MgO in Fm-3m, N on O's site next to N on O's site, charge +1, spin 1/2, about D2h symmetry, nucleus: Mg with 4 O at 1.95 to 2.20 Å and 2 N at 1.97 Å, 1.97 Å from the atom with the most spin, mean of 2 alike
functional: HSE06
remark: this charge is never the stable one
C_Q(²⁵Mg): 16.2 MHz
electric field gradient asymmetry parameter: 0.14
net unpaired spin inside the atomic Voronoi polyhedron: -0.002 electrons
s contribution to the site's PAW-sphere spin magnetisation: -0.001 electrons
p-orbital spin population in the atom's PAW sphere: -0.002 electrons
d-orbital spin population in the atom's PAW sphere: -0.001 electrons